Calculated properties

compound & symmetry & theory & result \\
\hline
CeKSiSe4 & #4 & r2SCAN+rVV10 & μ_0M_s 0.058 T \\
Mn6P7O24 & #11 & r2SCAN+U & μ_0M_s 0.76 T; DOS spin polarization at EF 100 % \\
V2MnTl2Te6 & #12 & r2SCAN+rVV10 & μ_0M_s 0.26 T; DOS spin polarization at EF 69 % \\
Hf6Zn6N & Fd-3m & r2SCAN & μ_0M_s 0.072 T; DOS spin polarization at EF 22 % \\
Mn2LiCs3Br9 & #164 & r2SCAN+U+rVV10 & μ_0M_s 0.23 T; DOS spin polarization at EF 100 % \\
BaBi2CoO10P2 & #14 & r2SCAN+U & μ_0M_s 0.16 T \\
RhVTa2 & #123 & r2SCAN & μ_0M_s 0.051 T; DOS spin polarization at EF 12 % \\
Pt6Ni5Ta & #65 & r2SCAN & μ_0M_s 0.33 T; DOS spin polarization at EF -56 % \\
La3AlTiSe7 & P63 & r2SCAN+rVV10 & μ_0M_s 0.076 T \\
IrCoHf & #74 & r2SCAN & μ_0M_s 0.46 T; DOS spin polarization at EF -19 % \\
Pd6RhMn & #12 & r2SCAN & μ_0M_s 0.25 T; DOS spin polarization at EF -50 % \\
C12H12Eu2O16 & #2 & r2SCAN+rVV10 & μ_0M_s 0.33 T \\
AlPt6Ni2 & #12 & r2SCAN & μ_0M_s 0.24 T; DOS spin polarization at EF -26 % \\
RhNi7Fe4 & #2 & r2SCAN & μ_0M_s 1.51 T; DOS spin polarization at EF -58 % \\
Ni2CeSi2 & #139 & r2SCAN & μ_0M_s 0.077 T; DOS spin polarization at EF 6 % \\
TiFeZn4 & F-43m & r2SCAN & μ_0M_s 0.070 T; DOS spin polarization at EF 18 % \\